DFT results

Crystal  Symmetry  Functional  Remark  Formation energy [eV/atom]
tetragonal KCu₄S₃  P4/mmm  GGA-PBEsol  -  -0.45
monoclinic HfW₂N₃  P2/m  PET-OMat-S (machine-learned potential)  -  -0.48
YScAlN3  Cm  GGA-PBE  doubtful: it includes the strain energy of another functional's geometry  -1.46
monoclinic Al₂B₄N₅Sb  Cm  PET-MAD-S 1.6 (machine-learned potential)  doubtful: it includes the strain energy of another functional's geometry  -0.50
ZnIn2P2I2  R3m  r²SCAN  doubtful: it includes the strain energy of another functional's geometry  -0.26
tetragonal ordered PbZr₀.₅Ti₀.₅O₃  P4/mmm  r²SCAN  -  -2.62
monoclinic CaVAsO₆  Cm  revTPSS  doubtful: it includes the strain energy of another functional's geometry  -2.06
RuCoNiSi6  P3m1  vdW-DF-C09  doubtful: it includes the strain energy of another functional's geometry  -0.40
tetragonal LaPbAlTiO₆  P4/nmm  DFT-LDA  doubtful: it includes the strain energy of another functional's geometry  -3.15
orthorhombic Ca₂ZrGeO₆  Amm2  GGA-PBEsol  -  -2.76
tetragonal CrMn₂AlN  P4/mmm  PET-OMat-S (machine-learned potential)  -  -0.39
hexagonal MnFeGe  P6₃/mmc  GGA-PBEsol  -  -0.12